formula & symmetry & system & lab value & functional & valence band maximum below the vacuum level [eV] \\
\hline
AlSb (aluminum antimonide) & P42/mnm & (100) surface plane, film thickness 11.2 Å & AlSb (F-43m): ionisation energy 5.2 eV & HISS+SOC & 5.41 \\